Calculated properties

compound & symmetry & case & method & remark & formation energy [eV] \\
\hline
Hf$_4$NbN$_4$ & I4/m, no. 87 & $\mathrm{Va_{Nb}}^{×}$, 36-atom cell, from the pure elements & SevenNet-l3i5 (machine-learned potential) & - & 1.53 \\
Zr$_2$Ti$_6$Si$_7$Ge & Cm, no. 8 & $\mathrm{Zr_{Ti}}^{×}$ (site 5 of 5), 32-atom cell, from the pure elements & PBEsol & - & -0.35 \\
Co$_7$Ni$_2$ & P-31m, no. 162 & $\mathrm{Va_{Co}}^{×}$ (next to 6 Co and 6 Ni), 27-atom cell, Ni-rich & PET-OMat-S (machine-learned potential) & - & 1.75 \\
ZrTaSn2S8 & P2/m & neutral Sn interstitial, 24-atom cell, from the pure elements & SevenNet-l3i5 (machine-learned potential) & doubtful: it includes the strain energy of another functional's geometry & 1.26 \\